r2SCAN predicts that Sr6NbO8 (space group Fm-3m) has a bulk modulus B of 94 GPa. r²SCAN+rVV10 gives CsCdInS3 (space group C2/c) a bulk modulus B of 33 GPa. r2SCAN predicts that Co2GaGe2 (space group P-3m1) has a bulk modulus B of 154 GPa. r2SCAN gives MgZrN2 (space group P3m1) a bulk modulus B of 176 GPa. r²SCAN+rVV10 gives Ta3Te2 (space group C2/m) a bulk modulus B of 50 GPa. r2SCAN predicts that Y3NbN4 (space group Cmmm) has a bulk modulus B of 203 GPa. r2SCAN predicts that Li2Pt2Ti2O9 (space group P-3c1) has a bulk modulus B of 119 GPa. r2SCAN predicts that Gd12Ga4O23 (space group Pm) has a bulk modulus B of 137 GPa.